DFT results

r2SCAN on HSE06 geometries predicts that Al on Hf's site next to Y on Hf's site in HfZrO4 in Pc (polar orthorhombic phase, Hf and Zr in alternate (001) planes, charge -1, spin 1/2, about C1 symmetry, nucleus: O with 1 Zr at 2.06 Å, 1 Hf at 2.10 Å and 1 Y at 2.14 Å, 2.92 Å from the atom with the most spin) (remark: this charge is never the stable one) has a ¹⁷O nuclear quadrupole coupling e²Qq/h of 1.50 MHz and a Voronoi spin population of the atom of 0.025 electrons.